Simulation summary

ZrO$_{2}$ (zirconium oxide) (P4$_{2}$/nmc), +0.75% shear deformation between [001] and [110]; MS1; effective mass of electrons 0.84 m_0
In$_{2}$B$_{3}$N$_{5}$ (I$\bar{4}$m2), under 8 GPa pressure; DFT-PBEsol; effective mass of electrons 0.20 m_0
Mg4SiGe3P2As6 (P1), +1.5% uniaxial strain along [001]; DFT-PBEsol; effective mass of electrons 0.15 m_0
PbCdSe$_{2}$ (lead cadmium selenide) (I$\bar{4}$2d); SOGGA; effective mass of electrons 0.46 m_0
CdAuF5 (P-1), -1.5% biaxial strain in the (001) plane; DFT-r2SCAN (remark: doubtful); effective mass of electrons 5.01 m_0
LiLuPtGe (lithium lutetium platinum germanide) (F$\bar{4}$3m); HSEsol; effective mass of electrons 5.64 m_0
C$_{6}$H$_{10}$F$_{6}$N$_{2}$Si (P2/c), under 2 GPa pressure; DFT (LDA); effective mass of electrons 1.79 m_0
monoclinic tetrathiafulvalene (C$_{6}$H$_{4}$S$_{4}$), (001)-plane biaxial strain: +1.5%; r2SCAN+D4 (remark: doubtful); effective mass of electrons 1.44 m_0